First-principles data

When beta-quartz silicon(IV) oxide (pressurized to 6 GPa) is calculated with DFT (PBEsol), the ΔH relative to I4/mmm is -142.4 meV/atom.